Simulation summary

| Crystal | System | Theory | Remark | Minimum eigenvalue of ΔP_ij = P_ij(saddle) − ⟨P_ij(ground state)⟩, averaged over orientations, P being the elastic dipole tensor (positive for expansion) [eV] | Intermediate principal component of the activation elastic dipole, saddle point minus orientation-averaged ground state (positive if it expands the crystal) [eV] | Largest principal value of the saddle-point elastic dipole tensor relative to the orientationally averaged ground-state dipole tensor (positive for lattice expansion) [eV] |
|---|---|---|---|---|---|---|
| monoclinic HfO2 | Zr diffusing interstitially, path: the lowest for long-range travel along one line, charge +2 | PBEsol | a rival form or path lies close; not checked against measurements | 9.7 | 13.3 | 15.8 |